Simulation summary

crystal & space group & case & functional & remark & result \\
\hline
YScAs & P4/nmm & (101) surface, 10.8 Å film & HSE06 & doubtful: it includes the strain energy of another functional's geometry & surface energy σ 1.62 J/m2 \\
Nb12Se3S & Fm-3 & - & PBEsol & - & heat of formation -0.26 eV atom⁻¹ \\
Au$_{2}$Cu$_{2}$Sn$_{3}$Bi(11$\bar{2}$0) surface & P3m1 & 6.4 Å film & r2SCAN & - & surface energy σ 0.72 J/m2 \\
AlB2 & P6/mmm & Cr substituting for Al, 12.5% Cr & LDA & doubtful & total magnetization of the cell 0.819 μB; maximum local spin moment 0.673 μB \\
MgZnO$_{2}$ & I$\bar{4}$2d & $\mathrm{Li_{Zn}}$, under +0.75% of biaxial strain in the (001) plane, 25% Li & PBEsol & - & lattice parameter along the a axis 4.576 angstrom; unit-cell parameter c 8.981 angstrom; average bond length at the dopant site (4 nearest neighbors) 1.987 angstrom; ΔV/V (per-atom volumes) -0.997 % \\
Fe$_{6}$AlGe & P$\bar{6}$m2 & - & OFR2 & - & near-Fermi-level density of states (DOS, window half-width ≈ 0.4 eV) 0.649 states/eV per atom; spin polarisation in the vicinity of the Fermi level -27.36 %; maximum local spin moment 2.324 μB \\
PdPtNi3GeSi3 & Pm & - & PET-OMat-S (machine-learned potential) & - & heat of formation -0.39 eV atom⁻¹ \\
MgPbSnSe$_{3}$ & P3m1 & $\mathrm{v_{Se}}^{0}$ (next to 3 Pb and 3 Sn), 54-atom cell & r2SCAN & - & computed largest eigenvalue gap in the neighborhood of the Fermi level 0.738 eV; computed highest occupied to lowest unoccupied eigenvalue gap 0.738 eV \\
MnGa$_{3}$ & Fmmm & - & r2SCAN & doubtful: two programs disagree under PBEsol & compression modulus 67 GPa \\
Mg$_{4}$Zn$_{2}$S$_{4}$TeSe & Cm & - & LDA & - & computed VBM–CBM gap 2.31 eV \\
SnGeBi$_{2}$Se$_{5}$(010) surface & Cm & 5.8 Å film & PBEsol & - & electron affinity χ 3.59 eV \\
RuCo$_{4}$Si$_{5}$ & Cmmm & - & r2SCAN & - & near-Fermi-level density of states (DOS, window half-width ≈ 0.4 eV) 0.327 states/eV per atom; spin polarisation in the vicinity of the Fermi level -9.80 %; maximum local spin moment 0.970 μB \\
Au$_{4}$Cu$_{3}$In & C2/m & $\mathrm{Au_{In}}^{0}$, 32-atom cell & AM05 & doubtful & near-Fermi-level density of states (DOS, window half-width ≈ 0.4 eV) 0.314 states/eV per atom \\
Cr3Si4 & I4/mmm & (110) surface, 10.7 Å film & PET-OMat-S (machine-learned potential) & - & surface energy σ 1.80 J/m2 \\
MgCo$_{2}$BiO$_{6}$ & R3 & $\mathrm{v_{Co}}^{0}$ (site 1 of 2), 40-atom cell & MS-PBEl & - & near-Fermi-level density of states (DOS, window half-width ≈ 0.4 eV) 0.157 states/eV per atom \\
Ag2CdSiSe2Te2 & Fmm2 & - & PBEsol & - & heat of formation -0.20 eV atom⁻¹ \\